Simulation summary

Task: estimate the r2SCAN+rVV10 result for a gain peak (mostly the O-H stretch of weakly hydrogen-bonded OH bonded to Si) in the infrared difference spectrum (after less before, reacting groups only, field normal to the surface, 20 cm-1 line width) of the step O-SiMe3* + WF6 → O-WF5* + SiMe3F (earlier: SiMe3(NMe2) binds at O-H and loses NMe2 as HNMe2) on Q³ α-cristobalite SiO₂(101) surface (4.9 SiOH nm⁻²) (simulation cell of 1.6 nm²) (remark: such values missed their lab check in r2SCAN+rVV10; the product may have lower forms).
Answer: harmonic wavenumber 3755 cm-1